Computed values

When the (122) HfTi$_{2}$Ir$_{5}$ surface (space group Amm2, no. 38) is calculated with learned potential, on a structure that it relaxed and DFT didn't, the E$_{ads}$ of CO (MLIP energy and geometry, no DFT relaxation) is -2.12 eV.